DFT results

Ga-Zn-O in the amorphous phase (Ga:Zn at. ratio 5:1), O atom (bonded to 2 Ga and 1 Zn; 2.80 Å from the defect) at an O vacancy holding one H (charge +1; as H on metal; the missing O was bonded to 3 Ga; nearest metals Ga at 1.7 Å, Ga at 2.3 Å, Ga at 2.5 Å, Ga at 2.9 Å and Ga at 3.3 Å) by HSE06 on r2SCAN geometries (remark: such values missed their lab check; a learned potential made the glass) => ¹⁷O C_Q 5.17 MHz
In-Ga-O in the amorphous phase (In:Ga at. ratio 1:1), O atom (bonded to 1 In and 2 Ga; 2.89 Å from the defect) at an O vacancy holding one H (charge +1; as H on metal; the missing O was bonded to 1 In and 2 Ga; nearest metals Ga at 1.9 Å, In at 2.2 Å, Ga at 2.4 Å, Ga at 2.9 Å and Ga at 3.5 Å) by DFT-r2SCAN (remark: such values missed their lab check; a learned potential made the glass) => ¹⁷O C_Q 6.09 MHz, η (EFG) 0.16
amorphous form of InGaZnO4, O atom (bonded to 3 In and 1 Ga; to 2 In and 1 Ga without the defect; 3.14 Å from the defect) at an O vacancy holding two H (charge 0; as one H on metal and a hydroxyl; the missing O was bonded to 3 In; nearest metals In at 2.0 Å, In at 2.2 Å, In at 2.3 Å, Zn at 3.0 Å and In at 3.2 Å) by DFT-r2SCAN (remark: such values missed their lab check; a learned potential made the glass; includes a lasting rearrangement of the glass; the sign means little, as η is near 1) => ¹⁷O C_Q 1.97 MHz, η (EFG) 0.91
amorphous In-Ga oxide (In:Ga = 2:1), O atom (bonded to 2 In and 1 Ga at 1.82 to 2.22 Å), defect-free, quenched sample 4 by HSE06 on r2SCAN geometries (remark: such values missed their lab check; a learned potential made the glass; the sign means little, as η is near 1) => ¹⁷O C_Q -6.26 MHz
In-Zn-O in the amorphous phase (In:Zn at. ratio 1:2), O atom (neighbours Zn at 2.00 Å (which has 4 O), In at 2.12 Å (5 O), In at 2.17 Å (5 O), In at 2.42 Å (6 O); 2.68 Å from the defect) at an O vacancy (charge +2; the missing O was bonded to 2 In and 2 Zn; nearest metals Zn at 2.2 Å, Zn at 2.7 Å, In at 2.8 Å, In at 3.0 Å and Zn at 3.1 Å) by DFT-r2SCAN (remark: such values missed their lab check; a learned potential made the glass; the sign means little, as η is near 1) => ¹⁷O C_Q 2.67 MHz, η (EFG) 0.97
amorphous InGaZnO_x (In/Ga/Zn molar ratio 1/1/4), O atom (bonded to 2 In, 1 Ga and 1 Zn; 2.92 Å from the defect) at an O vacancy (charge 0; the missing O was bonded to 2 In and 2 Zn; nearest metals In at 1.5 Å, Zn at 1.8 Å, Zn at 2.2 Å, Ga at 3.0 Å and In at 3.1 Å) by DFT-r2SCAN (remark: such values missed their lab check; a learned potential made the glass) => ¹⁷O C_Q -1.71 MHz, η (EFG) 0.84
In-Zn-O in the amorphous phase (In:Zn at. ratio 5:1), O atom (bonded to 4 In; 3.60 Å from the defect) at an O vacancy (charge 0; the missing O was bonded to 2 In and 1 Zn; nearest metals In at 1.2 Å, In at 2.1 Å, Zn at 2.2 Å, Zn at 3.1 Å and In at 3.4 Å) by DFT-r2SCAN (remark: such values missed their lab check; a learned potential made the glass) => ¹⁷O C_Q 3.38 MHz, η (EFG) 0.36
amorphous In-Zn oxide (In:Zn = 2:1), O atom (bonded to 4 In; 3.04 Å from the defect) at an O vacancy (charge +2; the missing O was bonded to 3 In; nearest metals In at 2.0 Å, In at 2.0 Å, In at 2.2 Å, In at 3.4 Å and In at 3.4 Å) by LAK on r2SCAN geometries (remark: such values missed their lab check; a learned potential made the glass) => ¹⁷O C_Q -2.39 MHz